Crystal & Space group & Case & measured & Theory & Result \\
\hline
CuScW2O8 & C2/c, no. 15 & - & - & PET-OMAD-S (machine-learned potential) & volume 11.3 Å³/atom \\
BaSrZrSnO6 & F-43m, no. 216 & - & - & HSE03 & calculated band gap 5.77 eV \\
ordered Hg0.5Zn0.5S & P6_3mc, no. 186 & (10-10) slab, film thickness 6.8 Å & - & HSE06 & calculated band gap 1.94 eV \\
L10 NiFe & - & (110) slab, film thickness 7.0 Å & - & WC & density of states within about 0.2 eV of the Fermi level 1.070 states/eV per atom; largest spin moment on one atom 2.885 μB \\
Sn8Ge4Pb3Si & P3m1, no. 156 & - & - & r2SCAN & density 6.117 g/cm³; mean distance to the nearest neighbour 2.656 Å; lattice constant a 8.950 Å; lattice constant c 7.395 Å; mean distance from Si to its 4 nearest neighbours 2.533 Å; mean distance from Pb to its 4 nearest neighbours 2.823 Å \\
Mg3ZnO4 & C2/m & (010) surface, 4.5 Å film & - & rigid-ion Morse (force field) & surface energy 2.03 J/m2 \\
ordered Si0.5Ge0.5 & P1, no. 1 & neutral antisite Ge on the Si sublattice (site 2 of 6), Si-rich environment, 36 atoms per supercell & - & PET-MAD-S 1.6 (machine-learned potential) & formation energy 0.00 eV \\
Ta2O5 & Cmmm & (010) surface, 13.1 Å film & - & HSE06@PBE & ionization potential 6.85 eV \\
In3P2As & Imm2, no. 44 & neutral antisite As on the P sublattice, 30-atom supercell & - & PBEsol & mean outward shift of the defect site's first shell of neighbours 0.063 Å; largest shift of a host atom 0.067 Å \\
boron nitride & F-43m, no. 216 & - & a = 3.616 Å (c-BN, 298 K, X-ray structural analysis), density 3.49 g/cm³ (zincblende, ceramic, sintered compact) & PBEsol & lattice constant a 3.607 Å; density 3.511 g/cm³; mean distance to the nearest neighbour 1.562 Å; mean distance from N to its 4 nearest neighbours 1.562 Å \\
zincblende zinc sulphide & - & Cl-on-S substitution, site fraction 1/16 & - & PBE & substitution energy 1.53 eV \\
ordered Mg0.5Zn0.5Rh2O4 & F-43m, no. 216 & - & - & PBE+U & volume 11.5 Å³/atom \\
scheelite-type zirconium orthosilicate & - & (001) slab, film thickness 10.6 Å & - & HSE06 & electron affinity 2.87 eV \\
AgTlTe & Pnma, no. 62 & (010) slab, film thickness 7.3 Å & - & r2SCAN & surface energy 0.26 J/m2 \\
Hf2ZrSe6 & P-31m & sheet, 1 layer & - & SevenNet-l3i5+D3(BJ) (machine-learned potential) & cleavage energy 0.42 J/m2 \\
TaNbO5 & P21/m & (010) surface, 7.7 Å film & - & PBE & calculated smallest direct gap 2.976 eV \\